Calculated properties

At the HSE06 on r2SCAN geometries level, H-doped MgZnO₂ (Pmc2₁), 3.12% H_O, 1.3×10²¹ cm⁻³ (ordered alloy, periodic array of neutral dopants, site beside 2 Mg and 2 Zn, at the undoped r2SCAN lattice, site symmetry m, no spin-orbit coupling) (remark: not checked against measurements; another form is close in energy, and other methods may prefer it; the Fermi level is uncertain) shows a Fermi level above the conduction band edge of 0.822 eV.

At the PBEsol on r2SCAN geometries level, an La atom dissolved interstitially in amorphous HfSiO₄ (electron chemical potential at midgap) (remark: not checked against measurements; a learned potential made the glass) shows a most stable charge state of 3 e.

According to DD-PBE0 on HSE06 geometries, Si on the Ge site adjacent to Ga on the Ge site in rutile GeO₂ (charge +1, spin 1, about Cs symmetry, nucleus: Si with 6 O at 1.73 to 1.85 Å, part of the defect, 4.62 Å from the atom with the most spin) (remark: the isotropic part lacks core polarization) has an isotropic ²⁹Si hyperfine coupling a of 9.94 MHz and an axial ²⁹Si hyperfine coupling b (A∥ = a + 2b) of -0.30 MHz.

According to harmonic transition-state theory on rev-vdW-DF2, the reaction TaH2Cp2* → TaHCp2* + H* on N-terminated ε-TaN(10-11) (remark: this method missed its lab check on barriers; an adsorbate's ring lies on the surface, and has nearly left its metal) has a log10 of the forward rate constant in s⁻¹ (200 °C) of 11.6, a log10 of the forward rate constant in s⁻¹ (300 °C) of 11.9, a log10 of the forward rate constant in s⁻¹ (400 °C) of 12.2 and a log10 of the backward rate constant in s⁻¹ (300 °C, per site at unit coverages) of 5.6.

According to DD-r2SCAN, Mg on the Si site adjacent to Al on the Si site in β-Si₃N₄ (P6₃/m) (ground-state configuration in each charge state) (remark: the supercell may bias an open shell's anisotropy; not checked against measurements) has a lowest principal value of the elastic dipole (positive if it expands the crystal) (charge 0) of 9.1 eV, a middle principal value of the elastic dipole (positive if it expands the crystal) (charge 0) of 14.0 eV and a highest principal value of the elastic dipole (positive if it expands the crystal) (charge 0) of 31.0 eV.

At the PBEsol on r2SCAN geometries level, an extra Ge atom in amorphous W36Si14N50 (relaxed from the largest voids, mean over sites) (remark: not checked against measurements; a learned potential made the glass; the glass settled further at some sites) shows a solution energy (against bulk Ge) of 0.32 eV.

At the DFT (PBEsol) level, a random distribution of Ga on the Al sublattice of intermetallic RuAl (Pm-3m) (defect-to-lattice-site ratio 6.1:100, corresponding to 12% of the aluminum positions) shows a typical distance from Ga to the nearest Ga of 3.80 Å, a typical distance from Ga to the nearest Al of 2.98 Å, a typical distance from Ga to the nearest Ru of 2.57 Å, a typical distance from Al to the nearest Al of 2.96 Å, a typical distance from Al to the nearest Ru of 2.57 Å and a typical distance from Ru to the nearest Ru of 2.97 Å.

According to rev-vdW-DF2, the band of the torsion of OH bonded to Si (one mode per cell) at the reacting site after the step O-SiMe3* + ZrCl4 → O-ZrCl3* + SiMe3Cl (earlier: SiMe3(NMe2) binds at O-H and loses NMe2 as HNMe2) on α-cristobalite SiO2(101) with 4.9 single silanols per nm² (1.6 nm² cell) (remark: such values missed their lab check in r2SCAN+rVV10; the product may have lower forms) has a harmonic wavenumber of 507 cm-1.

At the DFT (r2SCAN) level, a Ga atom (with a share of the trapped electrons; neighbours O at 1.83, 1.85 and 1.88 Å; nearest metal Zn at 2.70 Å; 1.62 Å from the defect) at an O vacancy (charge 0; the missing O was bonded to 1 Ga and 2 Zn; nearest metals Zn at 1.6 Å, Zn at 1.6 Å, Ga at 1.6 Å, Zn at 3.3 Å and Zn at 3.4 Å) in amorphous Ga-Zn oxide (Ga:Zn = 1:2) (remark: a learned potential made the glass) shows a gain of s electrons in the atom's sphere (relative to the same atom without the defect) of 0.05.

According to DD-PBE0 on HSE06 geometries, S on N's site next to Zn on Al's site in wurtzite AlN (P63mc) (charge +1, spin 1/2, about Cs symmetry) has a net spin on all the Al atoms of 0.00 electrons, a net spin on all the N atoms of 0.90 electrons, a net spin on all the S atoms of 0.04 electrons and a net spin on all the Zn atoms of 0.05 electrons.

At the DD-RSH-CAM level, Pt on the Al site in ordered In₀.₁₂₅Al₀.₈₇₅N (Cm) (ordered alloy, Wyckoff position 2a, coordinated by 4 N at an average distance of 1.91 Å) shows a distance from the Pt atom to its nearest neighbour, N (charge +3) of 1.90 Å, a displacement of the Pt atom from the lattice site (charge +3) of 0.04 Å, a distance from the Pt atom to its nearest neighbour, N (charge +2) of 1.97 Å, a displacement of the Pt atom from the lattice site (charge +2) of 0.02 Å, a distance from the Pt atom to its nearest neighbour, N (charge +1) of 1.98 Å and a displacement of the Pt atom from the lattice site (charge +1) of 0.04 Å.

According to DFT (r2SCAN), one additional O atom incorporated in an amorphous TaB₂ matrix (mean of the supercells, without zero-point correction) (remark: not checked against measurements; a most stable site has a host atom moved to another place, and a lower one may have been missed; a learned potential made the glass) has a solution energy at the most stable site (per atom, from triplet O2 gas) of -2.47 eV.